Within DFT-PBE, Ca2MnRuGe2 [P4/nmm] is found to have a PBE magnetic polarization μ_0M of 0.00 T.